PET-OMAD-S (machine-learned potential) gives the (110) surface of Ta2Mo3 [P4/mmm] (4.5 Å film) a specific surface energy of 2.9 J m⁻².